Simulation summary

Task: estimate the r²SCAN shifted to the HSE06 gap result for ZnV2S4 (#46).
Answer: real part of the refractive index for E ∥ a at 589 nm 2.67, index of refraction along b at a wavelength of 589 nm 3.58 and RI at 589 nm (along c) 2.61

Q: What does r²SCAN+U give for MnCrV4O12 (#1)?
A: The elastic stiffness C45 is -2.0 GPa, the elastic stiffness C46 is -2.8 GPa and the elastic stiffness C56 is 0.9 GPa.

Task: estimate the r2SCAN meta-GGA result for Au3Al2 (#62).
Answer: D(E_F) with spin-orbit interaction 0.20 per eV per atom

Q: What does r2SCAN meta-GGA give for Y2Sc2Sn2O (#139)?
A: The real part ε_1 of the complex permittivity for 633 nm light is 8.2 and the ε″(633 nm) is 17.

Task: estimate the r2SCAN meta-GGA result for CaSc2Ni9 (#166).
Answer: ρλ figure of merit along the worst transport axis 21.2 ×10⁻¹⁶ Ω m² and transport spin polarization 1 %

Q: What does r²SCAN+U give for Na2Fe(SO4)F3 (#11)?
A: The hole mass 18° off the a-axis is 5.9 mₑ, the hole effective mass at 18 degrees from the direction perpendicular to the ab plane is 14 mₑ and the effective mass of holes in the b direction is 14 mₑ.

Q: What does r2SCAN meta-GGA give for NaBaRh4P4 (#65)?
A: The E_form is -0.94 eV per atom.

Task: estimate the r2SCAN meta-GGA result for In2Ga6Sn (#164).
Answer: R(450 nm) 86 %, R(550 nm) 86 %, R(633 nm) 87 % and R(650 nm) 86 %

Q: What does r2SCAN meta-GGA give for Mg4Ni2In3 (#12)?
A: The minimum magnesium–nickel bond distance d_min is 2.65 angstrom and the minimum nickel–indium bond distance d_min is 2.66 angstrom.

Task: estimate the r2SCAN meta-GGA result for Pt2VAl (#123).
Answer: plasma frequency ω_p 3.54 eV, square root of the mean-square Fermi velocity 4.48 ×10⁵ m/s, interconnect figure of merit ρλ 20.4 ×10⁻¹⁶ Ω m², minimum plasma frequency 2.76 eV, maximum Drude plasma frequency 4.73 eV and product of resistivity and electron mean free path along the most favourable axis 13.4 ×10⁻¹⁶ Ω m²

Q: What does r2SCAN meta-GGA give for CoCuZnGa (#99)?
A: The absorption cross section per unit volume of a small sphere in water from 400 to 700 nm is 17 μm²/μm³ and the absorption cross section per unit volume of a small sphere in water from 700 to 1350 nm is 5.7 μm²/μm³.

Q: What does r²SCAN+rVV10 give for RaSb (#189)?
A: The number of electrons in occupied 5s states per Sb atom is 1.8, the barycentre of the filled part of the Sb 5s band referenced to the valence band edge E_v is -8.11 eV, the number of electrons in occupied 5p states per Sb atom is 4.5 and the barycentre of the filled part of the Sb 5p band referenced to the valence band edge E_v is -1.27 eV.

Task: estimate the r2SCAN meta-GGA result for YHfNi2 (P4/mmm).
Answer: EFG tensor eigenvalue V_zz for Y -8.61 ×10²¹ V/m², EFG asymmetry (Y) 0.00, EFG tensor eigenvalue V_zz for Hf 13.6 ×10²¹ V/m², EFG asymmetry (Hf) 0.00, magnitude of e²qQ/h at the Hf site 1106 MHz and highest Hf NQR frequency 237 MHz

Task: estimate the r2SCAN meta-GGA result for RhIrGaAl (#216) (remark: metallic, and in good metals electrons carry most of the heat).
Answer: bulk modulus divided by modulus of rigidity 2.71, longitudinal sound velocity v_L 5.37 km s⁻¹, S-wave velocity V_S 2.67 km s⁻¹, mean acoustic wave velocity 3.00 km s⁻¹, characteristic Debye temperature Θ 375 K and minimum lattice contribution to the thermal conductivity 1.1 W/m·K

Q: What does r²SCAN+rVV10 give for Sr4BiS2 (Cmcm)?
A: The V/N is 32.9 Å^3/atom.

Q: What does r²SCAN shifted to the HSE06 gap give for Y4N2Se2S (#12)?
A: The refractive index extrapolated to infinite wavelength is 2.43, the optical permittivity ε_opt is 5.92, the index of refraction at 589 nm is 2.58, the long-wavelength Δn is 0.058, the birefringence Δn at 589 nm is 0.086 and the absorption threshold for vertical transitions at α = 1 μm⁻¹ is 3.06 eV.

Q: What does r²SCAN+U give for RbMnHP3O10 (#15)?
A: The Curie-Weiss temperature θ_CW is 21 K.

Q: What does r2SCAN meta-GGA give for Ir-193 Moessbauer spectrometry of BaIrCu2 (#166)?
A: The chemical isomer shift of Ir relative to iridium metal is 0.77 mm/s.

Task: estimate the r2SCAN meta-GGA result for BaMn2Sn2 (I4/mmm).
Answer: number of electrons in occupied 5p states per Sn atom 3.7 and centre of gravity of the occupied Sn 5p states with respect to the Fermi energy -2.35 eV

Task: estimate the r2SCAN meta-GGA result for LaCu2Si (#166).
Answer: minimum copper–silicon bond distance d_min 2.41 angstrom and minimum lanthanum–copper bond distance d_min 3.05 angstrom

Task: estimate the r2SCAN meta-GGA result for MgPd2Ga (#225) (remark: metallic, and in good metals electrons carry most of the heat).
Answer: PBEsol Wiedemann-Franz electronic thermal conductivity κ_el at 300 K 75 W/m·K, bulk modulus divided by modulus of rigidity 3.82, longitudinal sound velocity v_L 4.61 km s⁻¹, S-wave velocity V_S 2.03 km s⁻¹, mean acoustic wave velocity 2.29 km s⁻¹, characteristic Debye temperature Θ 278 K and minimum lattice contribution to the thermal conductivity 0.80 W/m·K

Task: estimate the r2SCAN meta-GGA result for Sr4RhPd (#15).
Answer: average QTAIM atomic volume of Sr 26.4 Å³, average QTAIM atomic volume of Rh 40.4 Å³ and average QTAIM atomic volume of Pd 53.0 Å³

Task: estimate the r2SCAN meta-GGA result for HoCu2Ge2 (I4/mmm).
Answer: magnitude of e²qQ/h at the Ge site 25.9 MHz and highest Ge NQR frequency 4.32 MHz

Task: estimate the r2SCAN meta-GGA result for Ba3YIn4 (#123).
Answer: elastic stiffness C11 37.6 GPa, elastic stiffness C12 26.1 GPa, elastic stiffness C13 27.0 GPa, elastic stiffness C33 43.4 GPa, elastic stiffness C44 25.8 GPa and elastic stiffness C66 30.5 GPa